DFT results

Within r2SCAN+rVV10, CuAlTe2 (P21/c) is found to have a compression modulus of 36 GPa.
Within r2SCAN meta-GGA, orthorhombic Sr₂Au₂O₇ (Imma) is found to have a compression modulus of 140 GPa.
Within r2SCAN meta-GGA, FeB3 (P-6m2) is found to have a compression modulus of 235 GPa.
Within r2SCAN meta-GGA, tetragonal Ba₃AcMnFeTi₂O₁₂ (I4₁/amd) is found to have a compression modulus of 173 GPa.
orthorhombic Na₂Si₂Se₅ (Cmcm) was studied in r2SCAN+rVV10, where its compression modulus equals 21 GPa.
Within r2SCAN meta-GGA, trigonal Li₄SrSi₂S₂ (P-3m1) is found to have a compression modulus of 47 GPa.
Mg3HgTe8 (R-3) was studied in r2SCAN+rVV10, where its compression modulus equals 44 GPa.
Within r2SCAN meta-GGA, orthorhombic Rh₂(TeO₃)₃ (Pnma) is found to have a compression modulus of 88 GPa.
Within r2SCAN+rVV10, tetragonal CaInN (P4/nmm) is found to have a compression modulus of 80 GPa.
Within r2SCAN meta-GGA, orthorhombic TiNb₃Re₂B₄ (Amm2) is found to have a compression modulus of 292 GPa.
IrP2O6 (C2/c) was studied in r2SCAN+rVV10, where its compression modulus equals 49 GPa.
Within r2SCAN meta-GGA, rhombohedral NaInSe₂ (R-3m) is found to have a compression modulus of 44 GPa.
Within r2SCAN meta-GGA, HfRh (Pm-3m) is found to have a compression modulus of 189 GPa.
Within r2SCAN+U+rVV10, triclinic Cu₅CdSi₈O₂₀(OH)₄ (P-1) is found to have a compression modulus of 76 GPa.
tetragonal SrLa₂Se₄ (I-42d) was studied in r2SCAN meta-GGA, where its compression modulus equals 58 GPa.
hexagonal LiPd₆Pb (P6₃/mmc) was studied in r2SCAN meta-GGA, where its compression modulus equals 138 GPa.